First-principles data

Task: estimate the r2SCAN meta-GGA result for an O atom (bonded to 1 In, 1 Ga and 2 Zn; 3.13 Å from the defect) at an O vacancy (charge +2; the missing O was bonded to 3 In and 1 Zn; nearest metals In at 2.2 Å, In at 2.4 Å, In at 2.8 Å, In at 3.3 Å and Zn at 3.5 Å) in low-density amorphous InGaZnO4 (5.53 g/cm³) (remark: such values missed their lab check; a learned potential made the glass; includes a lasting rearrangement of the glass).
Answer: ¹⁷O quadrupolar coupling constant C_Q 4.25 MHz and electric field gradient asymmetry parameter 0.36